First-principles data

| Crystal | Space group | Method | Remark | Mixing enthalpy with respect to I-4m2 GeSc2Se4 and I-4m2 GeSc2S4 [meV/atom] |
|---|---|---|---|---|
| orthorhombic GeSc2Se3S | #44 | DFT-LDA | doubtful: it includes the strain energy of another functional's geometry | 5.483 |